| formula | system | method | remark | result |
|---|---|---|---|---|
| breaking of the Ga-N bond in a cluster model of GaN, Ga(OH)2(H2O)-NH2, on reaction with OH⁻ in the aqueous phase | 1 M etchant, +3 explicit H2O, hydrolytic cleavage | LC-ωPBE-D3(BJ)/SMD//B3LYP-D4 | this method missed its lab check; the metal has fewer neighbors than in many solids, so may react far more easily than its film; the metal may hold too few waters; ωB97M-V's barriers on metals are below measured ones | ΔG‡(25 °C, largest rise from reactants or any earlier minimum) 10.8 kJ mol⁻¹; base-10 logarithm of the per-bond Eyring rate in s⁻¹ at 25 °C and an etchant concentration of 1 mol L⁻¹ 10.9 |
| ZrF3-NHZr(OH)3 + H2O2 reaction (aq, Zr–N cleavage, O–O retained, cluster model of oxidized Zr nitride surface) | 3 additional explicit waters, etchant concentration 1 mol L⁻¹, via initial coordination of the entering ligand to the metal, not the lowest route located | LC-ωPBE-D3(BJ)/SMD//B3LYP-D4 | this method missed its lab check; the metal has fewer neighbors than in many solids, so may react far more easily than its film; the metal may hold too few waters; ωB97M-V's barriers on metals are below measured ones; forms with a further bridge, which can be much lower, were left out | ΔG‡(25 °C, largest rise from reactants or any earlier minimum) 60.0 kJ mol⁻¹ |
| Si nitride Si-N scission by HF (Si(OH)3-NHSiH3 cluster, aqueous phase) | 3 additional explicit water molecules, 1 M etchant, associative mechanism | ωB97M-V/SMD//B3LYP-D4 | this method missed its lab check; ωB97M-V's Si-N barriers are far below those from measured etch rates | ΔG‡(25 °C, largest rise from reactants or any earlier minimum) 46.3 kJ mol⁻¹; base-10 logarithm of the per-bond Eyring rate in s⁻¹ at 25 °C and an etchant concentration of 1 mol L⁻¹ 4.7; dilute-limit log k at 25 °C (k = second-order Eyring rate constant per bond in M⁻¹ s⁻¹) 4.7 |
| reaction in water in which HO2⁻ oxidizes the Si-H bond of Si(SiH3)(SnH3)(OH)-H (a molecular model of SiGeSn) | 3 additional explicit water molecules, 1 M etchant, stepwise oxidation | PBE0-D3(BJ)/SMD//B3LYP-D4 | this method missed its lab check | ΔG‡(25 °C, largest rise from reactants or any earlier minimum) 56.8 kJ mol⁻¹; base-10 logarithm of the per-bond Eyring rate in s⁻¹ at 25 °C and an etchant concentration of 1 mol L⁻¹ 2.8 |